With r2SCAN+rVV10, we obtain for NbRbS3 in No. 36 a theoretical minimum direct energy gap of 0.79 eV.
Calculations on BiO6Sr2Ta in No. 12 with DFT-r2SCAN yield a V/N of 14.8 Å3/atom.
Calculations on Sc7Ni2S2 in Imm2 with DFT-r2SCAN yield a first-neighbor distance r(Sc–Ni) of 2.54 angstrom and a first-neighbor distance r(Sc–S) of 2.68 angstrom.
With r2SCAN+rVV10, we obtain for AlBiSr in No. 62 a formation enthalpy of -0.59 eV per atom.
Calculations on C18H14BrNO2 in No. 2 with DFT-r2SCAN yield a r2SCAN band gap without spin-orbit coupling of 2.36 eV.
Calculations on I5Na3Tl2 in No. 166 with r2SCAN shifted to the HSE06 gap + SOC yield a static refractive index n(0) of 2.11, a high-frequency dielectric constant ε_∞ of 4.46, a refractive index at 589 nm of 2.23, a long-wavelength birefringence of 0.071, a birefringence (λ = 589 nm) of 0.091 and a V-number of 12.
With r2SCAN+rVV10, we obtain for AsIrLa4S2 in No. 10 (remark: metallic, and in good metals electrons carry most of the heat) a bulk/shear modulus ratio of 2.11, a longitudinal elastic wave velocity (v_l) of 4.19 km s⁻¹, a transverse elastic wave velocity v_t of 2.26 km s⁻¹, an average sound velocity of 2.52 km s⁻¹, a Debye temperature θ_D of 250 K and a lower limit of lattice thermal conductivity of 0.54 W/mK.
With DFT-r2SCAN, we obtain for Ca3In4Zn2 in No. 12 an unscreened free-carrier plasma energy ħω_p of 3.37 eV, a lowest of the three principal unscreened plasma energies of 2.84 eV, a lowest plasmon energy ħω_pl of 11.73 eV, a localised surface plasmon Q factor (−ε_1/ε_2) for 633 nm light of 0.36, a percentage of solar radiation absorbed by an opaque slab of 40 % and a visible light transmittance of a 10 nm film of 23 %.